Computed values

Within r2SCAN shifted to the HSE06 gap, RaTiF₆ [No. 166] is found to have a long-wavelength refractive index of 1.59, a high-frequency dielectric constant ε_∞ of 2.53, a 589 nm refractive index of 1.61, an optical anisotropy Δn in the long-wavelength limit of 0.027, a 589 nm birefringence of 0.027 and an Abbe number of 58.
Within r2SCAN+rVV10 shifted to the HSE06 gap, PH4Br [P4/nmm] is found to have a long-wavelength refractive index of 1.92, a high-frequency dielectric constant ε_∞ of 3.70, a 589 nm refractive index of 1.97, an optical anisotropy Δn in the long-wavelength limit of 0.032, a 589 nm birefringence of 0.036 and an Abbe number of 27.
Within r2SCAN shifted to the HSE06 gap, NaPmCr2O8 [I-4m2] is found to have a long-wavelength refractive index of 2.07, a high-frequency dielectric constant ε_∞ of 4.27, a 589 nm refractive index of 2.15, an optical anisotropy Δn in the long-wavelength limit of 0.121, a 589 nm birefringence of 0.131 and an Abbe number of 16.
Measurements on LuAlO3 (Pnma) find a refractive index of 1.94 (single crystal, at 365 nm, Ce-activated). LuAlO3 [R-3c] was studied in r2SCAN shifted to the HSE06 gap, where its long-wavelength refractive index equals 1.95, its high-frequency dielectric constant ε_∞ equals 3.79, its 589 nm refractive index equals 1.97, its optical anisotropy Δn in the long-wavelength limit equals 0.043, its 589 nm birefringence equals 0.043 and its Abbe number equals 59.
Within r2SCAN+rVV10 shifted to the HSE06 gap, K₃Pm₂DyS₆ [No. 12] is found to have a long-wavelength refractive index of 2.17, a high-frequency dielectric constant ε_∞ of 4.70, a 589 nm refractive index of 2.27, an optical anisotropy Δn in the long-wavelength limit of 0.114, a 589 nm birefringence of 0.144 and an Abbe number of 14.
Fe₂OF₃ [No. 31] was studied in r2SCAN+U shifted to the HSE06 gap, where its long-wavelength refractive index equals 1.82, its high-frequency dielectric constant ε_∞ equals 3.33, its 589 nm refractive index equals 1.86, its optical anisotropy Δn in the long-wavelength limit equals 0.207, its 589 nm birefringence equals 0.289 and its threshold energy for direct absorption of 1 per micrometer equals 1.70 eV.
Experiment gives Ca(IO3)2 (P21/c) a refractive index of 1.84 (lautarite, at 589 nm). lautarite calcium iodate was studied in r2SCAN shifted to the HSE06 gap, where its long-wavelength refractive index equals 1.91, its high-frequency dielectric constant ε_∞ equals 3.67, its 589 nm refractive index equals 1.96, its optical anisotropy Δn in the long-wavelength limit equals 0.144, its 589 nm birefringence equals 0.156 and its Abbe number equals 30.
Within r2SCAN shifted to the HSE06 gap, Li₇NbN₄ [No. 137] is found to have a long-wavelength refractive index of 2.18, a high-frequency dielectric constant ε_∞ of 4.77, a 589 nm refractive index of 2.27, an optical anisotropy Δn in the long-wavelength limit of 0.014, a 589 nm birefringence of 0.019 and an Abbe number of 20.
Within r2SCAN+U shifted to the HSE06 gap, Ag2MnPdCl6 [R3] is found to have a long-wavelength refractive index of 2.17, a high-frequency dielectric constant ε_∞ of 4.69, a 589 nm refractive index of 2.45, an optical anisotropy Δn in the long-wavelength limit of 0.052, a 589 nm birefringence of 0.097 and a threshold energy for direct absorption of 1 per micrometer of 2.34 eV.
Within r2SCAN shifted to the HSE06 gap, PrNdZn₂Sb₂O₂ [No. 99] is found to have a long-wavelength refractive index of 3.20, a high-frequency dielectric constant ε_∞ of 10.3, a 589 nm refractive index of 3.73, an optical anisotropy Δn in the long-wavelength limit of 0.168, a 589 nm birefringence of 0.347 and a threshold energy for direct absorption of 1 per micrometer of 2.62 eV.
Within r2SCAN shifted to the HSE06 gap, RaPu(PO₄)₂ [No. 15] is found to have a long-wavelength refractive index of 1.83, a high-frequency dielectric constant ε_∞ of 3.34, a 589 nm refractive index of 1.87, an optical anisotropy Δn in the long-wavelength limit of 0.050, a 589 nm birefringence of 0.060 and an Abbe number of 27.
Within r2SCAN shifted to the HSE06 gap, InTaF₆ [No. 225] is found to have a long-wavelength refractive index of 1.46, a high-frequency dielectric constant ε_∞ of 2.14, a 589 nm refractive index of 1.48, an Abbe number of 30, a threshold energy for direct absorption of 1 per micrometer of 4.93 eV and a computed absorption onset relative to the band gap of 0.04 eV.
Ag₂MnCl₆ [No. 148] was studied in r2SCAN+U+rVV10 shifted to the HSE06 gap, where its long-wavelength refractive index equals 2.46, its high-frequency dielectric constant ε_∞ equals 6.03, its 589 nm refractive index equals 3.09, its optical anisotropy Δn in the long-wavelength limit equals 0.144, its 589 nm birefringence equals 0.081 and its threshold energy for direct absorption of 1 per micrometer equals 1.59 eV.
dicesium tetrabromocuprate [No. 62] was studied in r2SCAN+rVV10 shifted to the HSE06 gap, where its long-wavelength refractive index equals 1.82, its high-frequency dielectric constant ε_∞ equals 3.32, its 589 nm refractive index equals 1.82, its optical anisotropy Δn in the long-wavelength limit equals 0.098, its 589 nm birefringence equals 0.227 and its threshold energy for direct absorption of 1 per micrometer equals 1.97 eV.
Experimentally, CaO (Fm-3m) has a refractive index of 1.83 (at 589.3 nm, 293 K) and an electronic permittivity of 3.28 (square of refractive index). Within r2SCAN shifted to the HSE06 gap, calcia [No. 194] is found to have a long-wavelength refractive index of 1.75, a high-frequency dielectric constant ε_∞ of 3.05, a 589 nm refractive index of 1.78, an optical anisotropy Δn in the long-wavelength limit of 0.018, a 589 nm birefringence of 0.020 and an Abbe number of 36.
Sr4PI5 [C2/m] was studied in r2SCAN+rVV10 shifted to the HSE06 gap, where its long-wavelength refractive index equals 2.04, its high-frequency dielectric constant ε_∞ equals 4.14, its 589 nm refractive index equals 2.14, its optical anisotropy Δn in the long-wavelength limit equals 0.014, its 589 nm birefringence equals 0.033 and its Abbe number equals 11.
Th3N4 [R-3m] was studied in r2SCAN shifted to the HSE06 gap, where its long-wavelength refractive index equals 2.72, its high-frequency dielectric constant ε_∞ equals 7.37, its 589 nm refractive index equals 2.89, its optical anisotropy Δn in the long-wavelength limit equals 0.083, its 589 nm birefringence equals 0.091 and its threshold energy for direct absorption of 1 per micrometer equals 3.13 eV.
MgSn₃Br₈ [No. 21] was studied in r2SCAN+rVV10 shifted to the HSE06 gap, where its long-wavelength refractive index equals 2.38, its high-frequency dielectric constant ε_∞ equals 5.67, its 589 nm refractive index equals 2.80, its optical anisotropy Δn in the long-wavelength limit equals 0.317, its 589 nm birefringence equals 0.722 and its threshold energy for direct absorption of 1 per micrometer equals 1.83 eV.
MgSb2F12 [C2] was studied in r2SCAN+rVV10 shifted to the HSE06 gap, where its long-wavelength refractive index equals 1.46, its high-frequency dielectric constant ε_∞ equals 2.15, its 589 nm refractive index equals 1.47, its optical anisotropy Δn in the long-wavelength limit equals 0.007, its 589 nm birefringence equals 0.007 and its Abbe number equals 82.
Ba₂CdS₂I₂ [No. 139] was studied in r2SCAN+rVV10 shifted to the HSE06 gap, where its long-wavelength refractive index equals 2.20, its high-frequency dielectric constant ε_∞ equals 4.83, its 589 nm refractive index equals 2.30, its optical anisotropy Δn in the long-wavelength limit equals 0.043, its 589 nm birefringence equals 0.070 and its threshold energy for direct absorption of 1 per micrometer equals 2.82 eV.
Ba₂CaTe₃ [No. 164] was studied in r2SCAN+rVV10 shifted to the HSE06 gap, where its long-wavelength refractive index equals 2.37, its high-frequency dielectric constant ε_∞ equals 5.62, its 589 nm refractive index equals 2.58, its optical anisotropy Δn in the long-wavelength limit equals 0.013, its 589 nm birefringence equals 0.023 and its threshold energy for direct absorption of 1 per micrometer equals 2.83 eV.
Ho2CrO6 [C2/c] was studied in r2SCAN shifted to the HSE06 gap, where its long-wavelength refractive index equals 2.25, its high-frequency dielectric constant ε_∞ equals 5.06, its 589 nm refractive index equals 2.36, its optical anisotropy Δn in the long-wavelength limit equals 0.054, its 589 nm birefringence equals 0.096 and its Abbe number equals 13.
SrTcH9 [P63/mmc] was studied in r2SCAN shifted to the HSE06 gap, where its long-wavelength refractive index equals 2.00, its high-frequency dielectric constant ε_∞ equals 4.00, its 589 nm refractive index equals 2.05, its optical anisotropy Δn in the long-wavelength limit equals 0.072, its 589 nm birefringence equals 0.084 and its Abbe number equals 28.
Ca2SnTe3 [P-3m1] was studied in r2SCAN+rVV10 shifted to the HSE06 gap, where its long-wavelength refractive index equals 3.06, its high-frequency dielectric constant ε_∞ equals 9.35, its 589 nm refractive index equals 3.79, its optical anisotropy Δn in the long-wavelength limit equals 0.055, its 589 nm birefringence equals 0.360 and its threshold energy for direct absorption of 1 per micrometer equals 2.06 eV.